Calculated properties

r²SCAN+rVV10 gives Hf0.5Zr0.5O2 (Pca2₁) doped with Ti at 12.5% of the cation sublattice ((111) epitaxial film, -2% biaxial strain, alloy modeled by one Hf14Zr14Ti4O64 SQS) an O effective coordination number of 3.4 and a mean bond distance of O to its bonded neighbours of 2.103 Å.
r²SCAN+rVV10 gives the removal of one surface atom as CH4(g) on H/4H-SiC(11-20) at 29.8 H per nm², starting from the bare surface (1.07 nm² slab cell) (remark: not checked against measurements; a rebuilt layer, which a real surface needn't reach; an upper bound) a ΔE_rem (minimum over sites found, any ligands supplied by the surface) of 2.31 eV.
r²SCAN+rVV10 gives an antiparallel bilayer of MgCl2 on PtS2 with its upper layer shifted 5/12 of the cell's long diagonal from AbC CbA stacking (AbC AcB at 1/3, sites lettered bottom first, anions capitalized, common strained lattice) (remark: not checked against measurements) an E_tot − E_tot(AbC AcB stacking) of 6.95 meV per unit cell, a vdW gap d_vdW (atomic plane to atomic plane) of 3.182 Å and a Δφ (electrostatic potential in vacuum, above minus below) of 159.2 mV.
optB88-vdW//rev-vdW-DF2 predicts that the surface reaction CH3OH_ads → CH3O_ads + H_ads on Mo(321) with 6.3 × 10¹⁴ cm⁻² of preadsorbed Br (slab cell with a surface area of 1.11 nm²) (remark: not checked against measurements) has a reaction energy with each species adsorbed separately of -1.36 eV.
rev-vdW-DF2 gives the reaction Hf(cyclo[CCHCHCHCH])Cl3* → HfCl3* + cyclo[CCHCHCHCH]* on Hf/N-terminated HfN(100) a Hf-C separation at the saddle point for the dissociating bond of 4.42 Å, an absolute value of the transition-state imaginary frequency, frozen slab of 42 cm⁻¹, a net charge on the adsorbate at the saddle point (Bader partitioning) of -1.72 e and a ZPVE correction to the forward barrier height of -0.05 eV.
optB88-vdW//rev-vdW-DF2 gives H loss from Si2H6* to give SiH3SiH2* and H* on the Si-terminated (10-12) facet of TaSi2 already carrying 7.9 Br adatoms per nm² (slab cell with a surface area of 1.53 nm²) (remark: the same calculation in rev-vdW-DF2 missed its lab check on clean surfaces' barriers; the surface itself rearranges; it may split as it lands; the layer has a lower arrangement that the search missed; the saddle has no imaginary mode on a rigid slab; the layer rearranges into a higher form than its reference, and a lower one may exist; may include a further rebuilding of the surface; DFT didn't follow the whole path) an energy barrier for the surface reaction from the adsorbed initial state of 1.16 eV.
ωB97X-D3(BJ) gives an intermediate of the gas-phase ligand exchange Ir(EtCp)(cod) + AlCl3 → Ir(cod)Cl + Al(EtCp)Cl2 (singlet, with both the old and the new bonds; cod: 1,5-cyclooctadiene) a r(Ir–C) of the scissile bond of 2.32 Å, a Mayer bond order of the Ir–C bond broken in the reaction of 0.74, a r(Al–Cl) of the scissile bond of 2.21 Å, a Mayer bond order of the Al–Cl bond broken in the reaction of 0.81, an Ir–Cl distance (bond formed in the reaction) of 2.42 Å and a Mayer bond order (MBO) of the Ir–Cl bond created during the reaction of 0.42.
ωB97M(2) with measured sublimation enthalpies and rev-vdW-DF2's formation energy of the solid gives the reaction Ru(chd)(CO)3(g) + Al(C2H5)3(g) → RuAl(s) + chd(g) + 3 C2H4(g) + 3 CO(g) + 3/2 H2(g) (chd: 1,3-cyclohexadiene) (remark: the same calculation in ωB97M-V missed its lab check) a ΔH_rxn(298 K) of 3.52 eV.
HSE predicts that interstitial H in amorphous In-Si oxide (In:Si = 5:1) (mean over sites, Fermi level at the conduction band minimum, against ½H2) (remark: a learned potential made the glass; not checked against measurements) has an energy of formation for charge state +1 of -1.00 eV and a defect formation energy ΔE_f(q = -1) with q = -1 limited to hydride geometries of 1.20 eV.
r²SCAN on r²SCAN+rVV10 geometries gives the reaction Y-O + NH3 → Y-NH2 + H-O of one molecule with one Y-O bond in amorphous Y2O3 network (mean of representative bonds, n = 3) (remark: the same calculation in r2SCAN+rVV10 missed its lab check on reaction energies; a learned potential made the glass; the search is unsure in glasses with a metal; many such bonds gave no path; at some sites the attacked bond doesn't fully break; includes a settling of the glass itself; at some sites it includes a lasting rearrangement of the glass) an E(product) − E(empty glass) − E(free molecule) of 1.16 eV.
r²SCAN+rVV10 gives a free-standing (110) film of 6 cation layers cut from rutile (P42/mnm) SnO2 (2×1 cell, bare, doped with 2 Al for Sn and 1 O vacancy per 43 Å² cell, dopants in the middle layers) (remark: not checked against measurements) a solution energy (taking up corundum and giving off rutile SnO2) of 1.138 eV per Al and an absolute change in vacuum-level offset upon doping of 0.08 eV.
HSE gives Be on Ga's site next to a vacancy of Ga in wurtzite GaN (P63mc) (charge -2, spin 1, about C1 symmetry, nucleus: Ga with 4 N at 1.92 to 1.96 Å, 5.23 Å from the atom with the most spin) (remark: the isotropic part lacks core polarization) an isotropic hyperfine parameter a(⁶⁹Ga) of -50.8 MHz and a Ga-69 dipolar hyperfine constant A_dip (A∥ = A_iso + 2A_dip) of 0.48 MHz.
RPBE on r²SCAN geometries predicts that a substitutional hafnium impurity at the molybdenum site in tetragonal MoSi2 (I4/mmm) (remark: not checked against measurements; may not be converged with the cell's size) has a heat of solution of hafnium (references: bulk Hf and bulk Mo) of 1.13 eV.
r²SCAN+rVV10 predicts that wurtzite-type GaN with magnesium substituted on 12.5% and tungsten on 4.17% of the cation sites (single-domain, fully relaxed Ga40Mg6W2N48 supercell, one special quasi-random structure) (remark: not checked against measurements) has a piezoelectric modulus e33 of 0.97 C/m², a piezoelectric modulus e31 of -0.42 C/m², a piezoelectric modulus e15 of -0.27 C/m² and a thin-film piezoelectric stress constant e31,f (clamped) of -0.71 C/m².
rev-vdW-DF2 gives the reaction Al(N(CH3)2)(acac)* → Al(N(CH3)2)* + acac* on Al/Cu-terminated η2-CuAl(001) (axes b < c < a) (acac: acetylacetonate) (remark: this method missed its lab check) an energy barrier for the surface reaction from the adsorbed initial state of 1.69 eV.
ωB97M-V/SMD//B3LYP-D4 predicts that the bond-cleaving attack of HF, accompanied by HCl, on the Si–N bond of the Si3N4 cluster model Si(OH)2F-NHSiH3 in water (1 M pre-complexed etchant, +3 explicit H2O, associative route) (remark: this method missed its lab check; ωB97M-V's Si-N barriers are far below those from measured etch rates) has an effective activation Gibbs energy at 25 °C (maximum rise above the lowest preceding minimum, reactants included) of 29.9 kJ mol⁻¹ and a log₁₀(k_TST/s⁻¹) per bond (25 °C, [preassociated etchant] = 1 M) of 7.5.